formula; functional; shortest distance across the interface [Å]; interface dipole barrier [eV]
Co₂FeSi(100) grown on monoclinic Al₂O₃(100); r2SCAN+rVV10; 2.05; 1.05